First-principles data

According to PET-MAD, the hexagonal hafnium diboride(10-11) surface has an E_ads(H2, molecular) (MLIP energies and geometries) of -0.60 eV.